{"compound": "Sr₂LaRh₄Sn₃", "space_group": "P4̄m2", "method": "DFT (r2SCAN)", "average volume per atom [Å³/atom]": 23.6}
{"compound": "Ca5In4Sb5", "space_group": "P4nc", "method": "r²SCAN+rVV10", "NN In–Sb separation [Å]": 2.80, "NN Ca–Sb separation [Å]": 3.07}
{"compound": "Sr₂CaSnO", "space_group": "P4/mmm", "method": "r²SCAN+rVV10", "elastic tensor component C11 [GPa]": 113, "elastic tensor component C12 [GPa]": 18.8, "elastic tensor component C13 [GPa]": 30.3, "elastic tensor component C33 [GPa]": 99.7, "elastic tensor component C44 [GPa]": 51.9, "elastic tensor component C66 [GPa]": 37.2}
{"compound": "Ag₂PbNpI₈", "space_group": "P1̄", "method": "r²SCAN+U", "electric field gradient (EFG) V_zz at silver nuclei [×10²¹ V/m²]": 4.96, "η of the EFG at Ag": 0.87, "electric field gradient (EFG) V_zz at lead nuclei [×10²¹ V/m²]": -12.6, "η of the EFG at Pb": 0.86}
{"compound": "CaAu₅In₂", "space_group": "Immm", "method": "DFT (r2SCAN)", "reflectivity for light of wavelength 450 nm [%]": 69, "reflectivity for light of wavelength 550 nm [%]": 72, "reflectivity for light of wavelength 633 nm [%]": 75, "reflectivity for light of wavelength 650 nm [%]": 75}
{"compound": "Rb₃Ac₂UTe₆", "space_group": "C2/m", "method": "hybrid DFT (HSE06)", "calculated electronic band gap [eV]": 1.60}
{"compound": "Na₂Ca₃PuS₆", "space_group": "C2/m", "method": "DFT (r2SCAN)", "spin splitting between the valence band edges [eV]": 0.51, "opposite-spin CBM relative to the overall CBM [eV]": 1.18}
{"compound": "ScV₃O₉", "space_group": "C2/c", "method": "DFT (r2SCAN)", "mean Sc Bader volume [Å^3]": 8.5, "mean V Bader volume [Å^3]": 7.8, "mean O Bader volume [Å^3]": 18.4}
{"compound": "Fr₃TiF₆", "space_group": "Immm", "method": "r²SCAN+U shifted to the HSE06 gap", "static refractive index n(0)": 1.57, "ε_∞": 2.47, "index of refraction at 589 nm": 1.58, "Δn(λ → ∞)": 0.003, "optical anisotropy Δn (589 nm)": 0.003, "lowest photon energy with direct absorption coefficient α_dir ≥ 1 μm⁻¹ [eV]": 7.40}
{"compound": "SrGaAl", "space_group": "P6̄m2", "method": "DFT (r2SCAN)", "free-carrier plasma energy without interband screening [eV]": 3.76, "minimum Drude plasma frequency over polarization directions [eV]": 2.70, "first (lowest) plasmon energy [eV]": 11.56, "plasmonic quality factor −ε_1/ε_2 at 633 nm": 0.37, "absorptance averaged over the solar spectrum in the opaque limit [%]": 52, "visible light transmission (VLT) through a 10 nm film [%]": 52}
{"compound": "ordered CaIrIn₁.₅Ga₀.₅", "space_group": "Cm", "method": "DFT (r2SCAN)", "ε_2 at 3 eV excluding the intraband (Drude) term": 13, "ε_2 at 5 eV excluding the intraband (Drude) term": 5.6}
{"compound": "LaRuGa", "space_group": "Pnma", "method": "DFT (r2SCAN)", "mean La Bader volume [Å^3]": 21.4, "mean Ru Bader volume [Å^3]": 22.9, "mean Ga Bader volume [Å^3]": 17.4}
{"compound": "kröhnkite-type Na₂Mn(SO₄)₂·2H₂O", "method": "r²SCAN+U", "O 2p electron count per atom (filled states)": 5.0, "occupied O 2p band center relative to the valence band maximum [eV]": -4.05}
{"compound": "Ag₂RuBr₄F₂", "space_group": "C2/m", "method": "r²SCAN+rVV10", "electric field gradient (EFG) V_zz at silver nuclei [×10²¹ V/m²]": 3.08, "η of the EFG at Ag": 0.95, "electric field gradient (EFG) V_zz at ruthenium nuclei [×10²¹ V/m²]": 8.39, "η of the EFG at Ru": 0.03, "absolute value of eQV_zz/h at the ruthenium nucleus [MHz]": 93.4, "highest zero-field quadrupole resonance frequency of the Ru nuclei [MHz]": 28.0}
{"compound": "Rh₄GaGe₃", "space_group": "R3", "method": "DFT (r2SCAN)", "Rh 4d electron count per atom (filled states)": 8.4, "centre of gravity of the occupied Rh 4d states with respect to the Fermi energy [eV]": -2.86, "Ga 4s electron count per atom (filled states)": 1.1, "centre of gravity of the occupied Ga 4s states with respect to the Fermi energy [eV]": -7.18, "Ga 4p electron count per atom (filled states)": 2.1, "centre of gravity of the occupied Ga 4p states with respect to the Fermi energy [eV]": -4.35}
{"compound": "A-site-ordered perovskite LaCu₃Mn₄O₁₂", "method": "r²SCAN+U", "η of the EFG at Mn": 0.00, "absolute value of eQV_zz/h at the manganese nucleus [MHz]": 6.33, "highest zero-field quadrupole resonance frequency of the Mn nuclei [MHz]": 1.90, "electric field gradient (EFG) V_zz at oxygen nuclei [×10²¹ V/m²]": -8.61, "η of the EFG at O": 0.87, "absolute value of eQV_zz/h at the oxygen nucleus [MHz]": 5.33}